Task: estimate the ωB97M-V/SMD//B3LYP-D4 result for the intermediate in the aqueous oxidation of the Ge-Sn bond of Ge(OH)3-SnH3 (a cluster model of GeSn) by peracetic acid (3 further explicit waters, etchant at 1 mol/L, multistep oxidation; at this point: with the bond broken and nothing in its place).
Answer: IAO-derived charge of the germanium center 0.84 e and IAO atomic charge on the departing Sn atom 1.08 e

Q: What does LAK on r2SCAN geometries give for an O atom (bonded to 1 In, 1 Ga and 2 Zn at 1.94 to 2.19 Å) (the lower in coupling of 2 such) in non-crystalline In–Ga–Zn oxide with [In]:[Ga]:[Zn] = 1:3:2 (defect-free, melt-quenched sample 3) (remark: such values missed their lab check; a learned potential made the glass)?
A: The NQCC C_Q for ¹⁷O is 1.47 MHz.

Task: estimate the r2SCAN+rVV10 result for Mo_6 on the (101) surface of α-cristobalite SiO₂ bearing 4.9 F atoms per nm² (most favorable lying-down configuration) (remark: the flat form isn't level).
Answer: closest Mo···Mo contact within the cluster 2.07 Å, nearest-neighbor distance to a surface O atom 2.13 Å, net Bader charge of the cluster 1.27 e, Hirshfeld net spin population N↑ − N↓ of the cluster 0.0 μB and energy to detach the cluster from the support with its shape held frozen (positive if bound) 1.63 eV

Q: What does LAK on r2SCAN geometries give for a Ga atom (bonded to 4 O; 3.11 Å from the defect) at interstitial H (charge -1; as H on metal; nearest metals In at 1.8 Å, In at 1.9 Å, Ga at 3.1 Å, Ga at 3.2 Å and Zn at 3.4 Å) in non-crystalline InGaZnO₄ (remark: such values missed their lab check; a learned potential made the glass; usually not the lowest form at this charge; includes a lasting rearrangement of the glass)?
A: The ⁷¹Ga C_Q is -13.5 MHz.

Task: estimate the r2SCAN+SOC + Boltzmann transport with a constant mean free path result for Hf2Al3 (Fdd2) (r2SCAN structure, axes c < a < b) (remark: not checked against measurements).
Answer: transverse Lorentz-force magnetoresistance Δρ/ρ (mean over three axes, B × MFP = 100 T nm) 1.5 %, transverse Lorentz-force magnetoresistance Δρ/ρ (mean over three axes, B × MFP = 1000 T nm) 43 %, three-axis-averaged longitudinal orbital magnetoresistance at Bλ = 100 T·nm 0.53 % and three-axis-averaged longitudinal orbital magnetoresistance at Bλ = 1000 T·nm 16 %

Q: What does GGA-PBEsol give for an osmium-on-silicon antisite (Os_Si) in OsSi (No. 221)?
A: The μ_Os of the defect atom (local, > 0 if aligned with the cell moment) is 0.68 μB.

Q: What does HISS give for a boron–indium defect pair (B_Si–In_Si) in Si-I (total magnetization (μB): 1 for q = -1, 0 for q = -2) (remark: the pair isn't bound at some charges; this method missed its lab check)?
A: The (1-/2-) defect level above the top of the valence band is 0.82 eV and the (1-/2-) defect level below the bottom of the conduction band is 0.60 eV.

Q: What does r2SCAN+rVV10 give for TiCp(OMe)3 adsorbed on hydroxylated α-Al2O3(0001), with 15.3 bridging OH per nm² (adsorbed without dissociation, 0.73/nm²)?
A: The net Bader charge of the adsorbate is 0.01 e and the vacuum-level change caused by the adsorbate is -0.56 eV.